HSE06 predicts that C on O's site with added H near the interface of amorphous Al2O3 on bixbyite In2O3(001) (0.4 Å into the amorphous Al2O3 from interface 1) (remark: one site in one model; a metastable level; the defect moves or rebonds away from this site; includes a wider rearrangement of the stack; this method missed its lab check) has a +4/+3 ionization level above the VBM of bixbyite In2O3 of 1.88 eV.